First-principles data

In the lab, Cu2HgGeS4 (high-temperature orthorhombic, Pmn21) shows a band gap of 1.6 eV. According to HSE12s, stannite-type Cu2HgGeS4 has a calculated largest E_g near the Fermi energy of 1.310 eV and a calculated energy separation between the highest filled and lowest empty states of 1.310 eV. At the TM level, Bi substituting for Te (10-fold site) in La2STe2 in Cmc21 (1 in 12) shows a M_tot per cell of 1 Bohr magnetons and a largest local spin magnetic moment μ_spin of 0.282 Bohr magnetons.